the gas-phase reaction B(iBu)Cl2 → BCl2 + iBu was studied in a collision-limit estimate on CCSD(T)//PBE0-D3(BJ) (remark: not checked against measurements), where its log10 of the upper-bound first-order rate constant (s⁻¹) in the high-pressure limit at 200 °C equals -27.7, its log10 of the upper-bound first-order rate constant (s⁻¹) in the high-pressure limit at 300 °C equals -19.4 and its log10 of the upper-bound first-order rate constant (s⁻¹) in the high-pressure limit at 400 °C equals -13.6.

Within a collision-limit estimate on PBE0-D3(BJ), the gas-phase reaction [InPh3]2 → 2 InPh3 (remark: not checked against measurements) is found to have a log10 of the upper-bound first-order rate constant (s⁻¹) in the high-pressure limit at 200 °C of 9.3, a log10 of the upper-bound first-order rate constant (s⁻¹) in the high-pressure limit at 300 °C of 11.1 and a log10 of the upper-bound first-order rate constant (s⁻¹) in the high-pressure limit at 400 °C of 12.5.

the gas-phase reaction ZrCp2(NEt2)2 → ZrCp2(NEt2) + NEt2 was studied in a collision-limit estimate on ωB97M(2)//PBE0-D3(BJ) (remark: not checked against measurements), where its log10 of the upper-bound first-order rate constant (s⁻¹) in the high-pressure limit at 200 °C equals -10.4, its log10 of the upper-bound first-order rate constant (s⁻¹) in the high-pressure limit at 300 °C equals -5.0 and its log10 of the upper-bound first-order rate constant (s⁻¹) in the high-pressure limit at 400 °C equals -1.1.

Within a collision-limit estimate on r²SCAN-D4//PBE0-D3(BJ), the gas-phase reaction WOF4(thf) → WOF4 + THF (thf: tetrahydrofuran) (remark: not checked against measurements) is found to have a log10 of the upper-bound first-order rate constant (s⁻¹) in the high-pressure limit at 200 °C of 7.9, a log10 of the upper-bound first-order rate constant (s⁻¹) in the high-pressure limit at 300 °C of 9.7 and a log10 of the upper-bound first-order rate constant (s⁻¹) in the high-pressure limit at 400 °C of 11.0.

Within a collision-limit estimate on r²SCAN-D4//PBE0-D3(BJ), the gas-phase reaction Cu(C5Me5)2 → Cu(C5Me5) + C5Me5 (remark: not checked against measurements; the functionals disagree widely) is found to have a log10 of the upper-bound first-order rate constant (s⁻¹) in the high-pressure limit at 200 °C of -8.8, a log10 of the upper-bound first-order rate constant (s⁻¹) in the high-pressure limit at 300 °C of -3.8 and a log10 of the upper-bound first-order rate constant (s⁻¹) in the high-pressure limit at 400 °C of -0.3.

the gas-phase reaction Si(NMe2)3(OEt) → Si(NMe2)3 + OEt was studied in a collision-limit estimate on r²SCAN-D4//PBE0-D3(BJ) (remark: not checked against measurements), where its log10 of the upper-bound first-order rate constant (s⁻¹) in the high-pressure limit at 200 °C equals -30.3, its log10 of the upper-bound first-order rate constant (s⁻¹) in the high-pressure limit at 300 °C equals -21.4 and its log10 of the upper-bound first-order rate constant (s⁻¹) in the high-pressure limit at 400 °C equals -15.1.

Within a collision-limit estimate on ωB97M(2)//PBE0-D3(BJ), the gas-phase reaction InMe3(OMe2) → InMe3 + Me2O (remark: not checked against measurements) is found to have a log10 of the upper-bound first-order rate constant (s⁻¹) in the high-pressure limit at 200 °C of 11.8 and a log10 of the upper-bound first-order rate constant (s⁻¹) in the high-pressure limit at 300 °C of 12.8.

the gas-phase reaction ScCp2(NHtBu) → ScCp2 + NHtBu was studied in a collision-limit estimate on ωB97M-V//PBE0-D3(BJ) (remark: not checked against measurements), where its log10 of the upper-bound first-order rate constant (s⁻¹) in the high-pressure limit at 200 °C equals -17.2, its log10 of the upper-bound first-order rate constant (s⁻¹) in the high-pressure limit at 300 °C equals -10.6 and its log10 of the upper-bound first-order rate constant (s⁻¹) in the high-pressure limit at 400 °C equals -5.9.

the gas-phase reaction InMe2(CH2tBu) → InMe2 + CH2tBu was studied in a collision-limit estimate on PBE0-D3(BJ) (remark: not checked against measurements), where its log10 of the upper-bound first-order rate constant (s⁻¹) in the high-pressure limit at 200 °C equals -6.9, its log10 of the upper-bound first-order rate constant (s⁻¹) in the high-pressure limit at 300 °C equals -2.2 and its log10 of the upper-bound first-order rate constant (s⁻¹) in the high-pressure limit at 400 °C equals 1.1.

the gas-phase reaction As(tBu)Cl2 → AsCl2 + tBu was studied in a collision-limit estimate on ωB97M-V//PBE0-D3(BJ) (remark: not checked against measurements), where its log10 of the upper-bound first-order rate constant (s⁻¹) in the high-pressure limit at 200 °C equals -6.2, its log10 of the upper-bound first-order rate constant (s⁻¹) in the high-pressure limit at 300 °C equals -1.7 and its log10 of the upper-bound first-order rate constant (s⁻¹) in the high-pressure limit at 400 °C equals 1.5.

the gas-phase reaction HfCl(OMe)3 → Hf(OMe)3 + Cl was studied in a collision-limit estimate on CCSD(T)//PBE0-D3(BJ) (remark: not checked against measurements), where its log10 of the upper-bound first-order rate constant (s⁻¹) in the high-pressure limit at 200 °C equals -38.2, its log10 of the upper-bound first-order rate constant (s⁻¹) in the high-pressure limit at 300 °C equals -28.2 and its log10 of the upper-bound first-order rate constant (s⁻¹) in the high-pressure limit at 400 °C equals -21.1.

the gas-phase reaction WOCl4(NH3) → WOCl4 + NH3 was studied in a collision-limit estimate on ωB97M(2)//PBE0-D3(BJ) (remark: not checked against measurements), where its log10 of the upper-bound first-order rate constant (s⁻¹) in the high-pressure limit at 200 °C equals 5.8, its log10 of the upper-bound first-order rate constant (s⁻¹) in the high-pressure limit at 300 °C equals 7.6 and its log10 of the upper-bound first-order rate constant (s⁻¹) in the high-pressure limit at 400 °C equals 8.9.